compound, symmetry, case, theory, remark, ΔEf [eV per atom]
cubic ZnNiPdHf, F4̄3m, -, OFR2, -, -0.52
LaAg2In2, I4/mmm, -, TM, -, -0.30
hexagonal CdFrAs, P6̄m2, -, PBEsol, -, -0.33
cubic AlPd₃, Pm3̄m, -, HSE06, -, -0.75
tetragonal ScLuSe₄, P4/nmm, 4 + 4 superlattice, PET-OMat-S (machine-learned potential), -, -1.36
orthorhombic Ir₇Ni₂CoFe₂, Cmm2, 2 + 2 superlattice, HSE06, doubtful: it includes the strain energy of another functional's geometry, -0.03
BaMgCoGa2, P4/mmm, -, HSE06, doubtful: it includes the strain energy of another functional's geometry, -0.18
Sc3TiPt2, P4/mmm, -, r²SCAN, -, -0.84